Simulation summary

[r²SCAN] USbS (100) surface (space group P4/nmm, #129), d_slab = 4.0 Å: E_vac − E_F = 4.27 eV
[BLYP] Sr₂AsI (space group R3̄m, #166), point defect Bi(Sr), 1-in-14 replacement: M_tot per cell = 0.998 Bohr magnetons, largest atomic spin magnetic moment = 0.198 Bohr magnetons
[SCAN] GaBN₂ (space group P3m1, #156): calculated energy gap = 3.84 eV
[SevenNet-l3i5 (machine-learned potential)] Rb₂PdH₄ (space group I4/mmm, #139): c44 = 4.51 GPa, Poisson's ratio (Voigt–Reuss–Hill average) = 0.325, speed of sound (longitudinal, polycrystalline) = 2.640 km/s, transverse sound velocity v_t of the polycrystalline aggregate = 1.344 km/s, elastic-constant Debye temperature T_D = 159.8 K
[GGA-PBEsol] PtPd₈ (001) surface (space group I4/mmm, #139), d_slab = 7.8 Å: electronic DOS in a window of about ±0.2 eV centered on the Fermi energy = 2.022 states/eV per atom
[PBEsol+D3] In8P7Sb (space group R3m), neutral Cu interstitial, 48-atom cell, from the pure elements (remark: doubtful: it includes the strain energy of another functional's geometry): energy of formation = 1.91 eV
[HSE] Mg₇InCu₂Ga₂ (space group P1, #1), middle pair (remark: doubtful: it includes the strain energy of another functional's geometry): E(pair) − E(isolated defects) = -0.028 eV
[DFT-LDA] YSeF (space group P4/nmm, #129) (remark: doubtful: it includes the strain energy of another functional's geometry): enthalpy of formation = -3.07 eV per atom
[HSE] TaMn₂Ge (space group Fm3̄m, #225): calculated energy gap = 0.00 eV
[HSE] Hf₂Ge (space group I4/mcm, #140), point defect Si(Ge), 1-in-8 replacement: substitution energy E_sub = -0.19 eV
[EV93] Ba₃Lu₂O₆ (101) surface (space group I4/mmm, #139), d_slab = 4.2 Å: E_vac − E_CBM = 1.67 eV
[GGA-PBEsol] Sc₂ZrN₃, (001)-cut slab, slab thickness ca. 10 Å, Miller indices {110} in the underlying cubic lattice, Al substitution at the outermost Sc positions: E_vac − E_F = 4.46 eV
[WC] LaCuO₃ (010) surface (space group Pbcm, #57), d_slab = 6.3 Å: ionization potential = 4.62 eV
[HSE] Cs₂LiCrBr₆ (112̄0) surface (space group P3̄m1, #164), d_slab = 11.2 Å: E_vac − E_CBM = 4.32 eV
[HSEsol] TaNb₂WC₄ (112̄0) surface (space group R3m, #160), d_slab = 6.3 Å: electronic DOS in a window of about ±0.2 eV centered on the Fermi energy = 0.296 states/eV per atom
[GGA-PBEsol] Si₈CGe₇ (space group Cm, #8): electronic DOS in a window of about ±0.4 eV centered on the Fermi energy = 0.094 states/eV per atom
[MACE-MPA-0+D3(BJ) (machine-learned potential)] ZrTi₃Si₄O₁₆ (space group C2, #5): enthalpy of formation = -3.03 eV per atom
[PBEsol+DMFT] MoAu₄ (space group I4/m, #87): largest lasting magnetic moment of any d shell in the paramagnetic regime = 1.698 Bohr magnetons, maximum short-time (τ = 0) d-shell moment = 2.464 Bohr magnetons
[SOGGA] CdZnSSe (space group R3m), neutral S vacancy (site 3 of 4), 48-atom cell, from the pure elements (remark: doubtful: it includes the strain energy of another functional's geometry): energy of formation = 2.65 eV
[GGA-PBEsol] CuAl2Se3I (space group Cm), (010) surface, 7.8 Å film: surface energy γ = 0.46 J/m2
[PET-OMat-S (machine-learned potential)] MnFePt₃Ni₃ (space group Pmmm, #47): atomic volume = 13.2 Å^3/atom
[r²SCAN] CdZn₄Se₂Te₃ (space group Cm, #8): enthalpy of formation = -0.65 eV per atom
[r²SCAN] Au₂Rh₂Ge₂Se₅S₃ (space group Cm, #8): directional harmonic mean hole mass ⟨1/m_h*⟩⁻¹ = 0.451 m₀, AuRhGeS₄–AuRhGeSe₄ mixing energy (Imma endmembers as reference) = 5.914 meV atom⁻¹
[GGA-PBEsol] Fe₆Ga₂B (space group P31m, #157), point defect V(Fe)× (9-fold site), simulation box of 27 atoms: electronic DOS in a window of about ±0.4 eV centered on the Fermi energy = 0.758 states/eV per atom, spin polarisation near the Fermi level = -30.93 %, M_tot per cell = 35 Bohr magnetons, largest atomic spin magnetic moment = 2.324 Bohr magnetons
[r²SCAN+rVV10] Ru₂CoNi₃Al₆ (space group P3m1, #156), point defect Al(Ni)× (site 1 of 3), 36-atom supercell, referenced to the pure elements: energy of formation = 1.15 eV
[GGA-PBEsol] Rh₈Sn (space group I4/mmm, #139): electronic DOS in a window of about ±0.2 eV centered on the Fermi energy = 1.569 states/eV per atom
[r²SCAN] FeSi₄P₄ (space group P1, #1), point defect Ru(Fe), 1-in-4 replacement: lattice parameter along the a axis = 4.890 Å, cell parameter along the b axis = 5.569 Å, unit-cell parameter c = 6.087 Å, average distance from the impurity site to the 6 nearest atoms = 2.374 Å, per-atom volume change ΔV/V_0 = 1.520 %
[PET-OMAD-S (machine-learned potential)] In4Ga2N5As (space group P1), Pb substituting for Ga (4-fold site), 1 in 4: substitution energy E_sub = 1.73 eV
[HSE] Y₅PtS₄ (space group I4/mmm, #139): calculated energy gap = 0.00 eV
[GGA-PBEsol] SrCa₅Ni₃Si₉ (space group Amm2, #38): enthalpy of formation = -0.52 eV per atom
[r²SCAN] LaCuGa (space group P31m, #157), point defect V(Ga)×, simulation box of 27 atoms: electronic DOS in a window of about ±0.4 eV centered on the Fermi energy = 0.621 states/eV per atom
[PET-OMAD-S (machine-learned potential)] K₄SnPbSe₂Te₂ (space group Pm, #6): VRH shear modulus G = 8.53 GPa, aggregate Young's modulus Y (VRH) = 21.36 GPa, ω_max(Γ) of the simulation cell = 215.4 cm⁻¹, K₂PbSeTe–K₂SnSeTe mixing energy (P21/m endmembers as reference) = -0.096 meV atom⁻¹, Poisson's ratio (Voigt–Reuss–Hill average) = 0.253, speed of sound (longitudinal, polycrystalline) = 2.609 km/s